An O atom (bonded to C and Hf; accepting an H bond from N; one of 4 alike) of intact adsorbed Hf(OMe)4 on β-Si3N4(0001) with 6.0 NH2 and 6.0 NH per nm² (coverage 0.67 per nm²) was studied in r2SCAN ΔSCF on r2SCAN+rVV10 geometries (remark: not checked against measurements), where its change in oxygen 1s binding energy from that of oxygen bonded to carbon and hafnium in hafnium(IV) methoxide vapour equals -1.65 eV, its initial-state part of the O 1s shift (relative to O bonded to C and Hf in gaseous Hf(OMe)4) equals -0.63 eV and its final-state (screening) part of the O 1s shift (relative to O bonded to C and Hf in gaseous Hf(OMe)4) equals -1.02 eV. an O vacancy holding two H in amorphous In2O3 (7 potential electron traps sampled, Fermi level at the conduction band bottom) was studied in DD-PBE0 (remark: a learned potential made the glass; not checked against measurements), where its fraction of sites for which q = +2 is the stable charge state equals 100 %. A vacancy of O next to a vacancy of O in monoclinic HfO2 [P21/c] (in its lowest form at each charge) was studied in HSE06 (remark: the pair may not be bound; not checked against measurements), where its minimum principal component of the elastic dipole tensor, charge state +2, Fermi level at the valence band maximum (positive for expansion) equals -4.5 eV, its elastic dipole tensor, middle principal component, q = +2, EF at VBM, positive if the defect expands the lattice equals -1.0 eV and its maximum principal elastic dipole, charge +2, EF − E_VBM = 0 (positive for expansion) equals 6.1 eV. Within HISS + one-dimensional multiphonon theory with HSE06 coupling, As on the Si site (AsSi) in alpha-quartz SiO2 [P3221] (net spin moment: 0 μB for charge +1, 1 μB for charge 0) (remark: one charge is never the lowest (negative U); such values missed their lab check badly, and real capture can be far faster) is found to have a direct non-radiative multiphonon capture cross-section for holes at 300 K, defect initially in charge state 0 of 8.3e-23 cm². Within ωB97X-D3(BJ), gaseous InMe3(SMe2) (name: (dimethyl sulfide)trimethylindium) is found to have a ZPE of 5.015 eV. Within PBE0-D3(BJ)//ωB97X-D3(BJ), the dissociative attachment process e + SiF2BrI → F + SiFBrI⁻ in the gas phase (remark: not checked against measurements) is found to have a thermochemical threshold Eth(0 K) of 3.32 eV. P21/c monoclinic HfO2 with cation-site La (6.25%) and anion-site F (3.12%) (fully relaxed, single Hf30La2O62F2 SQS) was studied in LDA (remark: not checked against measurements), where its average high-frequency dielectric constant ε∞ equals 4.90. InGaZnO4 (R3m) with Al on 11.1% of the Zn sites (1.4×10²¹ cm⁻³) (crystal with Ga and Zn in separate layers, periodic array of neutral dopants, at the undoped r2SCAN lattice, no spin-orbit coupling) was studied in TASK on r2SCAN geometries (remark: not checked against measurements), where its no. of mobile electrons per dopant atom equals 1. A primary Ge recoil in cubic Ge [Fd-3m] (single 13.1 eV recoil along [-1 -0.48 0.9] in a 144-atom cell at 0 K, 4-fold Ge coordination, launched 16° from the vector to a bonded neighbour, initial line of flight passing 0.7 Å from the Ge atom 2.4 Å ahead) was studied in HSE06 on r2SCAN geometries (remark: not checked against measurements), where its trajectory's peak potential energy above that of the defect-free crystal equals 11.74 eV. Within rev-vdW-DF2//r2SCAN+rVV10, the reaction Mg(hfac)2* → Mg vacancy + Mg(hfac)2(g) at a top Mg atom (originally bonded to 5 Cl) on MgCl2(10-14) (surface area of 1.56 nm² per cell) (remark: not checked against measurements) is found to have a desorption energy of the etching product of 1.91 eV. ZnCl2 on an otherwise clean Cu(111) surface (coverage 1.14 per nm², reacted: split into ZnCl (on Cu) and Cl (on Cu), 1 Zn-Cl bond opened) was studied in r2SCAN+rVV10 (remark: this method missed its lab check; other products may be lower), where its energy of reactive adsorption from the gas phase, negative for exothermic adsorption equals -1.96 eV. Within ωB97X-D3(BJ), gaseous Ru(EtCp)(dmpd)⁺ (doublet, cation of: (2,4-dimethylpentadienyl)(ethylcyclopentadienyl)ruthenium (DER)) is found to have a minimum Ru–C distance between central atom and ligand of 2.177 Å, a longest Ru–C distance from the central atom to a ligand of 2.233 Å and a EtCp-Ru-dmpd angle of 164 degrees.